Y<sub>2</sub>ZnCo<sub>3</sub> in R-3m, rhombohedral / PBEsol / density of states within about 0.2 eV of the Fermi level 1.219 states/eV per atom / spin polarisation near the Fermi level -53.38 % / shear modulus (Hill average) 34.40 GPa / Young's modulus (Hill average) 93.74 GPa / elastic constant C11 181.2 GPa / elastic constant C12 109.8 GPa
MgCN<sub>2</sub> in R-3m, rhombohedral / r2SCAN / energy of formation -0.78 eV/atom; vs experiment: formation enthalpy -61 kcal/mol (298 K)
CaMgGe in P6<sub>3</sub>/mmc, hexagonal / r2SCAN / volume 23.3 Å³/atom
In2GaAlP4 in Pm / r2SCAN / volume 23.0 Å³/atom
Y<sub>2</sub>ScPt<sub>6</sub>Pd<sub>3</sub> in C2/m, monoclinic, (010)-plane biaxial strain: +0.75% / r2SCAN / density of states within about 0.4 eV of the Fermi level 0.649 states/eV per atom / energy relative to the unstrained cell 1.807 meV/atom / mean in-plane stress, positive in tension 2.247 GPa
Be<sub>2</sub>CdZnTe<sub>4</sub> in P3m1, trigonal / PBEsol / hole mass (harmonic mean over directions) 0.327 m_e / shear modulus (Hill average) 24.30 GPa / Young's modulus (Hill average) 62.86 GPa / elastic constant C11 81.96 GPa / elastic constant C12 33.28 GPa
Li4CaSb2 in R-3m / LDA / energy of formation -0.82 eV/atom
SrCaPBr in R3m / PBEsol / volume 28.5 Å³/atom
ZnHgSeTe in P3m1, trigonal, (001)-plane biaxial strain: +1.5% / rev-vdW-DF2 / computed band gap 0.00 eV
Sr2PtZn in R3m / r2SCAN / energy of formation -0.65 eV/atom
Hf<sub>3</sub>ZrV<sub>4</sub>Sn<sub>4</sub> in Amm2, orthorhombic / SevenNet-0 (machine-learned potential) (remark: doubtful: it relaxed to a cell whose proportions differ from the given one's by over 8%) / volume 20.4 Å³/atom
Rb<sub>5</sub>KSOTe in P4mm, tetragonal / r2SCAN (remark: doubtful) / static permittivity 9.9
Zn2CdHgS3Se in Pm / Stillinger-Weber (force field) / transverse speed of sound in a polycrystal 2.378 km/s / elastic Debye temperature 277.9 K
WNb<sub>2</sub>VC<sub>4</sub> in Pmm2, orthorhombic / SevenNet-l3i5 (machine-learned potential) (remark: without LO-TO splitting) / top optical phonon 742 cm-1
Zr<sub>3</sub>SiC in Pm-3m, cubic / LDA / density of states within about 0.2 eV of the Fermi level 0.737 states/eV per atom
Al<sub>2</sub>AsSb in C222, orthorhombic / r2SCAN / lowest optical phonon at the zone centre (negative if imaginary) 77.25 cm⁻¹ / mean lattice thermal conductivity at 300 K 39.05 W/(m K) / mean lattice thermal conductivity at 300 K with a single isotope of each element 39.94 W/(m K)
FrScTe2 in P63/mmc / HSE06 (remark: without LO-TO splitting) / top optical phonon 246 cm-1
Nb<sub>2</sub>PdSi<sub>2</sub> in Immm, orthorhombic, uniaxially strained by +0.75% along [100] / HSE06 / volume 15.1 Å³/atom
GaBP<sub>2</sub> in R3m, rhombohedral, (0001)-plane biaxial strain: +1% / r2SCAN / lowest optical phonon at the zone centre (negative if imaginary) 140.2 cm⁻¹ / mean lattice thermal conductivity at 300 K 42.60 W/(m K) / lattice thermal conductivity across the c axis at 300 K 42.58 W/(m K) / lattice thermal conductivity along the c axis at 300 K 42.64 W/(m K) / mean lattice thermal conductivity at 300 K with a single isotope of each element 45.87 W/(m K)
ordered In₀.₇₅Al₀.₂₅Bi in Pm / r2SCAN / lattice constant a 7.732 Å / lattice constant b 4.693 Å / lattice constant c 8.130 Å / density 6.795 g/cm³ / mean distance to the nearest neighbour 2.842 Å / β of the conventional cell 90.01 °
BaMgSe<sub>2</sub> in Cmcm, orthorhombic / LDA / energy of formation -1.76 eV/atom
WAg3 in Pmmm / PET-OMAD-S (machine-learned potential) / shear modulus (Hill average) 47.05 GPa / Young's modulus (Hill average) 128.5 GPa / Poisson's ratio (Hill average) 0.366 / longitudinal speed of sound in a polycrystal 4.137 km/s / transverse speed of sound in a polycrystal 1.903 km/s / elastic Debye temperature 252.2 K
Ge<sub>3</sub>Si<sub>5</sub> in P-4m2, tetragonal, (110)-plane biaxial strain: +3.6% / PET-OMat-S (machine-learned potential) / energy relative to the unstrained cell 23.14 meV/atom / mean in-plane stress, positive in tension 4.545 GPa
bixbyite In<sub>2</sub>O<sub>3</sub>, (111)-plane biaxial strain: +3% / HSE06 / computed smallest direct gap 2.384 eV; vs experiment: unstrained In2O3 (cubic bixbyite, Ia-3): optical gap 3.75 eV
ZrHfZn<sub>4</sub> in F-43m, cubic / MACE-MPA-0 (machine-learned potential) / longitudinal speed of sound in a polycrystal 4.425 km/s / transverse speed of sound in a polycrystal 2.473 km/s / elastic Debye temperature 321.2 K
Nb2Ru4Mo3 in P-3m1 / LDA / density of states within about 0.2 eV of the Fermi level 1.051 states/eV per atom
Sr<sub>2</sub>ScLaIr in P4/mmm, tetragonal / revTPSS / energy of formation 0.19 eV/atom
Y<sub>6</sub>Si<sub>3</sub>TeS<sub>2</sub> in C2/m, monoclinic / r2SCAN / volume 24.5 Å³/atom
Hf<sub>2</sub>Pb in Cmcm, orthorhombic, cell parameters taken from Ti<sub>2</sub>Pb / r2SCAN / computed band gap 0.00 eV
MgZnSe<sub>2</sub> in Pna2<sub>1</sub>, orthorhombic / PBEsol / hole mass (harmonic mean over directions) 0.385 m_e / shear modulus (Hill average) 19.45 GPa / Young's modulus (Hill average) 52.22 GPa / highest zone-centre vibration of the computed cell 291.7 cm⁻¹ / Poisson's ratio (Hill average) 0.343 / longitudinal speed of sound in a polycrystal 4.376 km/s
Be<sub>2</sub>PN<sub>3</sub> in Cmc2<sub>1</sub>, orthorhombic, at p = 5 GPa / PBEsol / volume 7.6 Å³/atom
ScAlN<sub>2</sub> in R3m, rhombohedral, (0001)-plane biaxial strain: +3% / PET-OMAD-S (machine-learned potential) / volume 12.8 Å³/atom